r2SCAN+rVV10 run on hydroxylated α-cristobalite SiO2(101) (single silanols, 4.9 OH/nm²), band of the O-H stretch of hydrogen-bonded OH bonded to Ge (the higher in wavenumber of 2 such; one mode per cell) at the reacting site before the step Ge-O-H* + Hf(NMe2)4 → Ge-O-Hf(NMe2)3* + HNMe2 (earlier: GeCl4 binds at O-H and loses Cl as HCl, then H2O replaces the grafted group's Cl with OH, releasing HCl (three times)), 1.6 nm² supercell (remark: such values missed their lab check in r2SCAN+rVV10) finished: harmonic wavenumber = 3511 cm-1, harmonic wavenumber with D in place of H = 2559 cm-1
r2SCAN run on non-crystalline In–Ga–Zn oxide with [In]:[Ga]:[Zn] = 2:3:1, Ga atom (bonded to 4 O; 2.95 Å from the defect) at an O vacancy holding two H (charge 0; as two H on metals; the missing O was bonded to 2 In and 1 Ga; nearest metals Ga at 1.8 Å, In at 2.1 Å, In at 2.5 Å, Ga at 3.0 Å and Zn at 3.0 Å) (remark: such values missed their lab check; a learned potential made the glass; the sign means little, as η is near 1) finished: quadrupole coupling C_Q of ⁷¹Ga = 6.5 MHz, field-gradient asymmetry η = 0.93
r2SCAN+rVV10 run on bare AlN (10-10) substrate, C atom (in C2H5; bonded to 2 H and C, and to Al of the surface) of reacted AlEt3 (split into C4H10Al (on Al and N) and C2H5 (on Al)), adsorbate coverage of 1.08 per nm² (remark: other products may be lower) finished: shortest bond length C-H = 1.09 Å, longest bond length C-H = 1.10 Å, bond length C-C = 1.54 Å, bond length C-Al (to the surface) = 2.02 Å, height above the adsorbate-free surface's top heavy atom = 2.0 Å
r2SCAN run on zinc-blende GaAs in F-43m, Os on Ga's site, in its lowest form at each charge (remark: the spin is unsure) finished: lowest principal value of the elastic dipole (positive if it expands the crystal) (charge -1, Fermi level at the valence band top) = -4.1 eV, middle principal value of the elastic dipole (positive if it expands the crystal) (charge -1, Fermi level at the valence band top) = 1.6 eV, highest principal value of the elastic dipole (positive if it expands the crystal) (charge -1, Fermi level at the valence band top) = 1.6 eV